Simulation summary

CrS$_{2}$O$_{6}$ (P2$_{1}$/c, monoclinic)
functional: PBE+U
volume: 14.7 Å3/atom

ordered Ta$_{0.5}$Nb$_{0.5}$B (Amm2, orthorhombic), +3% uniaxial strain along [100]
functional: DFT-PBEsol
length of lattice vector a: 3.243 Å
unit cell dimension b: 3.240 Å
c-axis length: 8.629 Å
D$_{calc}$: 10.82 g cm⁻³
average nearest-neighbor distance ⟨d$_{NN}$⟩: 2.169 Å
shortest bond length from Ta to its first coordination sphere: 2.405 Å